Simulation summary

According to PBE+D3(BJ), ordered W0.75Mo0.25SeTe (Pmm2) (-1% uniaxial strain along [001]) has a maximum first-shell W–neighbour separation r_max of 2.709 Å and a mean lateral strain ε_lat of 0.200 %.
According to DFT (LDA), TiWO5 (Amm2) has a maximum first-shell W–neighbour separation r_max of 1.992 Å.
According to DFT-PBEsol, ordered W0.5Mo0.5Ge0.5Si1.5 (Pm) (+1% biaxial strain in the (001) plane) has a maximum first-shell W–neighbour separation r_max of 2.707 Å and a relative change in the (001) interplanar spacing of -0.382 %.
According to DFT (r2SCAN), ordered NbWAs1.5P2.5 (Cm) (-2% uniaxial strain along [010]) has a maximum first-shell W–neighbour separation r_max of 2.984 Å and a mean lateral strain ε_lat of 0.405 %.
According to DFT (r2SCAN), ordered W0.375Mo0.625 (Cmm2) (+2.4% uniaxial strain along [100]) has a maximum first-shell W–neighbour separation r_max of 2.755 Å and a mean lateral strain ε_lat of -0.637 %.
At the PBE+D3(BJ) level, ordered W0.75Mo0.25Se2 (Imm2) (-1% biaxial strain in the (010) plane) shows a maximum first-shell W–neighbour separation r_max of 2.530 Å and a relative change in the (010) interplanar spacing of 0.405 %.
According to PBE+D3(BJ), W2O3S3 (Cmm2) (+0.5% uniaxial strain along [010]) has a maximum first-shell W–neighbour separation r_max of 2.357 Å and a mean lateral strain ε_lat of -0.633 %.
At the DFT-PBE level, VW (Cmmm) (-4.5% biaxial strain in the (001) plane) shows a maximum first-shell W–neighbour separation r_max of 2.698 Å and a relative change in the (001) interplanar spacing of 5.140 %.
According to PBE+D3(BJ), ordered W0.25Mo0.75S2 (Imm2) (-2.25% biaxial strain in the (010) plane) has a maximum first-shell W–neighbour separation r_max of 2.391 Å and a relative change in the (010) interplanar spacing of 0.770 %.
At the DFT (r2SCAN) level, W5Mo2 (Fmmm) (+2.4% uniaxial strain along [010]) shows a maximum first-shell W–neighbour separation r_max of 2.780 Å and a mean lateral strain ε_lat of -0.661 %.
According to DFT (LDA), NbWO4 (Cmmm) has a maximum first-shell W–neighbour separation r_max of 2.026 Å.
According to PBE+D3(BJ), W2Mo2S7Se (Pm) (-2% uniaxial strain along [010]) has a maximum first-shell W–neighbour separation r_max of 2.519 Å and a mean lateral strain ε_lat of 0.338 %.